Calculated properties

TiCa<sub>2</sub>SiO<sub>6</sub> in P4/mmm, #123, [110] axis strained uniaxially by +0.5%
functional: SevenNet-l3i5+D3(BJ) (machine-learned potential)
energy relative to the unstrained cell: 0.237 meV/atom
uniaxial stress, positive in tension: 1.451 GPa

Sc<sub>2</sub>LuN<sub>3</sub> in Immm, #71
functional: PBE
lowest optical phonon at the zone centre (negative if imaginary): 162.0 cm⁻¹

Sc<sub>4</sub>In<sub>2</sub>N<sub>3</sub>Sb<sub>3</sub> in P3m1, #156
functional: rVV10
density of states within about 0.4 eV of the Fermi level: 0.458 states/eV per atom

ReMnS<sub>4</sub> in P2/m, #10
functional: PET-OMat-S (machine-learned potential)
shear modulus (Hill average): 101.5 GPa
Young's modulus (Hill average): 224.9 GPa

ZnSiN<sub>2</sub> in R3m, #160, [11-20] axis strained uniaxially by -2.25%
functional: PBE
remark: without LO-TO splitting
highest zone-center phonon frequency: 993 cm-1

HfSi<sub>2</sub>O<sub>6</sub> in C2, #5
functional: PET-MAD-S 1.6 (machine-learned potential)
volume: 15.1 Å³/atom

SnGeSiN<sub>4</sub> in Pm, #6, (100) in-plane biaxial strain of -1.2%
functional: PBEsol
longest distance from Si to its first shell of neighbours: 1.800 Å
strain normal to the (100) plane: 1.041 %

Ti<sub>2</sub>SrBaO<sub>6</sub> in P4/mmm, #123
functional: GW (G0W0 from PBE)
calculated band gap: 3.21 eV
observed: Ba0.5Sr0.5TiO3 (alloy, Pm-3m): optical gap = 3.2 eV (film, spin-coated at 8000 rpm on Si, annealed at 850 C, Tauc plot from reflectance)